r2SCAN+rVV10 run on calcium-doped ZrO₂, antipolar orthorhombic phase (Pbca), 6.25% of cation sites doped, 3.12% of oxygen sites vacant as compensation, Zr₃₀Ca₂O₆₂ SQS supercell, one configuration, matched to the polar phase's (111) plane at -2% biaxial strain, own lowest-energy orientation (remark: not checked against measurements) finished: shortest edge length of the pseudo-cubic unit cell = 5.027 Å, median of the three pseudocubic lattice parameters = 5.106 Å, longest edge of the pseudocubic cell = 5.223 Å